DFT results

Q: What does scalar-relativistic r²SCAN give for the isolated neutral Ne–Te diatomic system (minimum-energy electronic state among those found)?
A: The relative energy E$_{rel}$ of the second-lowest vs. the lowest electronic configuration found at 2.4 Å is 0.58 eV, the relative energy E$_{rel}$ of the second-lowest vs. the lowest electronic configuration found at 2.6 Å is 0.34 eV, the relative energy E$_{rel}$ of the second-lowest vs. the lowest electronic configuration found at 2.8 Å is 0.20 eV, the relative energy E$_{rel}$ of the second-lowest vs. the lowest electronic configuration found at 3 Å is 0.11 eV and the relative energy E$_{rel}$ of the second-lowest vs. the lowest electronic configuration found at 3.25 Å is 0.06 eV.

Q: What does DD-PBE0 give for an interstitial O2 molecule in amorphous In-Ga-Zn oxide (In:Ga:Zn = 4:1:1) (at a site beside a void where it rests at charge 0 as a triplet O2 molecule, with O bonded to no metal, and O bonded to no metal) (remark: a learned potential made the glass; not checked against measurements, and a related check on crystals missed; one site in one model)?
A: The (0/2−) level's depth below the conduction band minimum is 1.10 eV, the (0/−) level's depth below the conduction band minimum is 1.09 eV and the (−/2−) level's depth below the conduction band minimum is 1.11 eV.